Calculated properties

AuPtRhSc (Pmmm, No. 47); r²SCAN; formation enthalpy: -0.85 eV atom⁻¹
Hf2TeSe (Pc, No. 7); LDA; formation enthalpy: -0.91 eV atom⁻¹
Au8Sr2CaBa (C2/m, No. 12); r²SCAN; formation enthalpy: -0.77 eV atom⁻¹
HfIn2Br6 (C2/m, No. 12); GGA-PBEsol; formation enthalpy: -1.21 eV atom⁻¹
Au5Ta (P4/mmm, No. 123); LDA (remark: doubtful: it includes the strain energy of another functional's geometry); formation enthalpy: -0.05 eV atom⁻¹
MgNi2Cu3 (P6/mmm); r2SCAN+rVV10; formation enthalpy: 0.03 eV atom⁻¹
AuCa2N (R3m, No. 160); mBEEF; formation enthalpy: -0.84 eV atom⁻¹
Li2CdSiSe2STe (Cm); LDA (remark: doubtful: it includes the strain energy of another functional's geometry); formation enthalpy: -0.77 eV atom⁻¹
Zr2CS (R3m, No. 160); PET-OMat-S (machine-learned potential); formation enthalpy: -1.39 eV atom⁻¹
Tl2BaCd2O4 (C2/m); r2SCAN+rVV10 (remark: doubtful: it includes the strain energy of another functional's geometry); formation enthalpy: -1.33 eV atom⁻¹
LiNa2N9 (C2/m, No. 12); GGA-PBEsol (remark: doubtful); formation enthalpy: -0.20 eV atom⁻¹
SnV4N2O (P-6m2, No. 187); HSE (remark: doubtful: it includes the strain energy of another functional's geometry); formation enthalpy: -1.03 eV atom⁻¹
AgAuIn2 (Fm-3m, No. 225); PET-OMAD-S (machine-learned potential); formation enthalpy: -0.03 eV atom⁻¹
PtTe5 (Cmmm, No. 65); HSE (remark: doubtful: it includes the strain energy of another functional's geometry); formation enthalpy: -0.15 eV atom⁻¹
WMgO4 (Cmcm, No. 63); LDA (remark: doubtful: it includes the strain energy of another functional's geometry); formation enthalpy: -2.68 eV atom⁻¹ [experiment: WMgO4 (P2/c): formation enthalpy -345.2 kcal/mol, or -2.495 eV/atom (298 K)]
bixbyite Al2O3 (Ia-3, No. 206); OFR2; formation enthalpy: -3.06 eV atom⁻¹ [experiment: Al2O3 (phase not stated): formation enthalpy -1676 kJ/mol (298.15 K)]
Ti3C (Immm, No. 71); MS1; formation enthalpy: -0.45 eV atom⁻¹
LaIBr2 (Cmc21, No. 36); vdW-DF3-opt2; formation enthalpy: -2.19 eV atom⁻¹
In2Al5P7 (R3m); r2SCAN+D4; formation enthalpy: -0.61 eV atom⁻¹
Zn4Pd3Rh (P4/mmm, No. 123); HSE; formation enthalpy: -0.72 eV atom⁻¹
Ti2Pd3Ag (P4mm); r²SCAN; formation enthalpy: -0.52 eV atom⁻¹
ScZr2Al (P4/mmm); r²SCAN; formation enthalpy: -0.29 eV atom⁻¹
AlInS3 (R3c, No. 161); GGA-PBEsol; formation enthalpy: -0.81 eV atom⁻¹
ZrO2 (P42/nmc); MS1; formation enthalpy: -3.59 eV atom⁻¹ [experiment: ZrO2 (phase not stated): formation enthalpy -3.73 eV/atom (298 K)]
Ti2Hf2CN2 (Imm2, No. 44); r²SCAN; formation enthalpy: -1.41 eV atom⁻¹
Al3InSb3As (R3m, No. 160); SCAN (remark: doubtful: it includes the strain energy of another functional's geometry); formation enthalpy: -0.24 eV atom⁻¹
AlHgSCl (P3m1, No. 156); rVV10; formation enthalpy: -1.06 eV atom⁻¹
Cd2SrK2S4 (C2/m, No. 12); LDA (remark: doubtful: it includes the strain energy of another functional's geometry); formation enthalpy: -1.23 eV atom⁻¹
AgMgP (P4/nmm, No. 129); HSE (remark: doubtful: it includes the strain energy of another functional's geometry); formation enthalpy: -0.33 eV atom⁻¹
RhNiMo2 (Cmmm, No. 65); MS-PBEl; formation enthalpy: -0.07 eV atom⁻¹
InAlLa2Ca4O2 (I4/mmm, No. 139); TM; formation enthalpy: -1.42 eV atom⁻¹
Ta3C2S (P63/mmc, No. 194); GGA-PBEsol; formation enthalpy: -0.77 eV atom⁻¹